Formula & System & Functional & Remark & Energy (enthalpy) relative to AcBbA BcCaB stacking [meV per unit cell] & Interlayer spacing d (between the facing atomic planes) [Å] \\
\hline
a bilayer of α-In2Se3 (fourfold side down) on α-In2Se3 (fourfold side up) in AcBbA AbBcA stacking & under a vertical pressure of 0.5 GPa, sites lettered from the bottom, anions in capitals & r2SCAN+rVV10 & not checked against measurements; a layer's own planes slip at some shifts, so it may keep its form only by symmetry & 124.36 & 3.780 \\